Simulation summary

compound & symmetry & system & functional & remark & result \\
\hline
CdZnSn2O6 & R3 & - & PBEsol & - & harmonic average of the effective mass of holes over crystal directions 2.459 m0 \\
Ba2ScTaO6 & Pmm2 & +1.5% uniaxial strain along [100] & rSCAN & doubtful & harmonic average of the effective mass of holes over crystal directions 1.644 m0 \\
barium strontium zirconium oxide (BaSrZr2O6) & Pmm2 & - & PBE & doubtful & harmonic average of the effective mass of holes over crystal directions 1.268 m0 \\
AsTaF8 & Cmmm & external pressure of 1.5 GPa & LDA & doubtful & harmonic average of the effective mass of holes over crystal directions 2.064 m0 \\
GeSi2O6 & C222 & - & LDA & doubtful & harmonic average of the effective mass of holes over crystal directions 2.722 m0 \\
rhombohedral bismuth ferrite & - & - & PBEsol+U & doubtful & harmonic average of the effective mass of holes over crystal directions 1.518 m0 \\
AlIn2P2As & I-4m2 & - & PBE & - & harmonic average of the effective mass of holes over crystal directions 0.146 m0; VRH shear modulus G 32.95 GPa; Young's modulus (Voigt–Reuss–Hill average) 84.04 GPa; elastic constant C11 114.6 GPa; elastic constant C12 26.50 GPa \\
Hf2TiGeO8 & P2 & - & r2SCAN & doubtful & harmonic average of the effective mass of holes over crystal directions 2.959 m0 \\